Simulation summary

formula; symmetry; system; theory; remark; surface energy [J/m²]; measured
MnCo2Pd; P4mm; (110) facet, 7.8 Å film; GGA-PBE; -; 1.8; -
InCu3O2; R-3m; (0001) facet, 9.7 Å film; SevenNet-l3i5 (machine-learned potential); -; 0.2; -
In2GaAs3; P3m1; (11-20) facet, 6.3 Å film; PET-MAD-S 1.6 (machine-learned potential); -; 0.6; -
AgCuSn; I4/mmm; (100) facet, 4.1 Å film; DFT-LDA; doubtful: it includes the strain energy of another functional's geometry; 1.2; -
fcc Pd; -; (111) facet, 8.9 Å film; DFT-LDA; doubtful: it includes the strain energy of another functional's geometry; 1.9; Pd (fcc, Fm-3m): mean surface energy = 2.1 J/m²
WRh3; P6_3/mmc; (0001) facet, 8.8 Å film; WC; doubtful: it includes the strain energy of another functional's geometry; 2.8; -
BP; R-3m; (11-20) surface, 9.7 Å film; SevenNet-l3i5 (machine-learned potential); -; 1.6; -
InGaAlAs3; Imm2; (100) surface, 6.2 Å film; MACE-MPA-0 (machine-learned potential); -; 0.5; -